| Crystal | Symmetry | Case | Functional | DOS near E_F (about ±0.4 eV) [states/eV per atom] |
|---|---|---|---|---|
| Ag2CuAl4 | Imm2 | neutral Ag vacancy (next to 2 Ag, 9 Al and 1 Cu), 35-atom cell | r²SCAN+D4 | 0.326 |
| ZrCoGe | Pnma, orthorhombic | - | vdW-DF3-opt2 | 0.720 |
| Ti5Sn3 | P63/mcm, hexagonal | - | GAM | 0.946 |
| K2PdNiH6 | P-3m1, trigonal | - | PBEsol | 0.116 |
| MoRu4Ni3 | Pmm2, orthorhombic | substitutional Co on the Ru site (Co_Ru) (next to 4 Mo, 4 Ni and 4 Ru), 1 in every 16 substituted | HISS | 0.659 |
| Hf5Fe2Au | I4/mcm, tetragonal | - | PBEsol | 0.903 |
| ScNiAl | P31m, trigonal | neutral Sc-site vacancy (V_Sc), 27-atom simulation cell | LDA | 0.703 |
| MAX-phase Ti2GaN | - | substitutional Al on the Ga site (Al_Ga), 1 in every 8 substituted | LDA | 0.436 |
| A15 Mo3Ge | Pm-3n, cubic | substitutional Pt on the Mo site (Pt_Mo), 1 in every 24 substituted | vdW-DF3-opt2 | 0.575 |
| NbWGe2Si2 | P4mm, tetragonal | neutral Nb-site vacancy (V_Nb), 24-atom simulation cell | PBEsol | 0.368 |
| NiAu3 | P4/mmm | - | LDA | 0.940 |
| TiTa5C3 | R3, rhombohedral | - | r2SCAN | 0.429 |